When Pt_Ta substitutional defect in amorphous TaC (averaged over sites) is calculated with RPBE on r2SCAN geometries (remark: not checked against measurements; a learned potential made the glass; other atoms move most in some hops; some hops don't start from their lowest state; only 2 sites gave a value; sites were chosen for an easy hop of the host's atom), the Q − Q_self for the vacancy hop, with Ta as the self-diffusing atom (barrier difference less binding) is -1.11 eV.